First-principles data

At the DFT (PBEsol) level, silica in #56 shows an electron effective mass m* of 0.51 mₑ. In experiments on SiO2 (amorphous), the electron mass is 0.5 m_e (film, tunnelling effective mass, thermally grown thin oxide, Fowler-Nordheim tunnelling).
According to DFT-LDA, Bi₂Sc₂Se₃Te₃ in #8 has an electron effective mass m* of 0.42 mₑ.
According to DFT-LDA, CdS₂Zn in #156 ((0001) biaxial strain, ε = +3%) has an electron effective mass m* of 0.12 mₑ.
According to DFT-LDA, Cd₃Se₂Te₂Zn in #35 ((010) biaxial strain, ε = +1%) (remark: doubtful: the gap is so narrow that the bands may be inverted) has an electron effective mass m* of 0.03 mₑ.
According to revPBE, In₂LaN₅Sc₂ in #160 has an electron effective mass m* of 0.63 mₑ.
At the rev-vdW-DF2 level, ScGe2SbTe5 in P3m1 (-1.5% biaxial strain in the (0001) plane) shows an electron effective mass m* of 0.56 mₑ.
According to DFT-LDA, a sheet of ZrPI (+3% biaxial strain in its plane) has an electron effective mass m* of 0.62 mₑ.
At the DFT (PBEsol) level, Sr2HfZrO6 in Pmm2 (at 9 GPa) shows an electron effective mass m* of 0.53 mₑ.
According to TPSS, magnesium germanium nitride in #156 (remark: doubtful: the gap is so narrow that the bands may be inverted) has an electron effective mass m* of 0.10 mₑ.
At the PBE+D3(BJ) level, Cd₂Cl₃P₃Zr₂ in #12 shows an electron effective mass m* of 0.78 mₑ.
According to LDA (VWN), a 2D form of yttrium chloride has an electron effective mass m* of 2.39 mₑ.
At the r2SCAN meta-GGA level, PbSrTi2O6 in P4mm (remark: doubtful) shows an electron effective mass m* of 0.71 mₑ.
According to rVV10, Br₆Ge₂Mg in #164 has an electron effective mass m* of 0.35 mₑ.
According to DFT (PBE), Cs2HfCl6 in Fm-3m (remark: doubtful) has an electron effective mass m* of 2.27 mₑ.
At the GLLB-SC level, BaCaO₆Ti₂ in #123 shows an electron effective mass m* of 0.75 mₑ.
According to vdW-DF2, AlGaN₂ in #156 ((0001) biaxial strain, ε = +1.5%) has an electron effective mass m* of 0.24 mₑ.